First-principles data

H_ad on IrSi(011) (Si termination), axes b < a < c, the most weakly bound atom of an adsorbed layer of 10.2 H atoms/nm² (8 per cell), with the others left on the surface, most stable site | rev-vdW-DF2 | H height above the topmost atoms of the clean surface 1.62 Å | nearest-neighbor H–Si distance 1.50 Å | distance from H to its nearest H neighbor in the adlayer 2.62 Å | H Bader charge -0.59 e